{"compound": "wurtzite aluminum nitride", "system": "P substitutional on N, charge +4, atom: Al with 4 N at 1.83 to 2.01 Å, 2 Al at 2.55 to 2.56 Å and 1 P at 2.57 Å, 2.6 Å from the defect", "method": "r²SCAN", "remark": "metastable, as the same atoms form a lower defect", "ground-state Bader charge of Al [e]": 2.40, "Δq_Bader(Al) relative to the pristine bulk [e]": 0.00}
{"compound": "chlorinated α-Al2O3(0001), with 5.1 terminal Cl and 5.1 bridging OH per nm²", "system": "surface Al atom (bonded to 3 O and Cl, and to O of the adsorbate; 1.8 Å below the adsorbate-free surface's top heavy atom) beside the adsorbed product of the step O-H* + AlMe2(OiPr) → O-AlMe(OiPr)* + CH4, coverage 0.73 per nm²", "method": "r2SCAN on r2SCAN+rVV10 geometries", "remark": "the product may have lower forms", "ground-state Bader charge of Al [e]": 2.48, "net Bader charge of the core-ionized aluminum atom, core-hole charge included [e]": 2.84}
{"compound": "adsorbate-free Al (111) facet", "system": "surface Al atom (bonded to 10 Al, and to Zn of the adsorbate; 2.3 Å below the adsorbate-free surface's top heavy atom) beside the adsorbed product of the step ZnEt* → Zn* + Et* (earlier: ZnEt2 dissociates at its bond to Et), adsorbate coverage of 0.91 per nm²", "method": "r2SCAN on r2SCAN+rVV10 geometries", "remark": "the product may have lower forms", "ground-state Bader charge of Al [e]": 0.18, "net Bader charge of the core-ionized aluminum atom, core-hole charge included [e]": -1.56}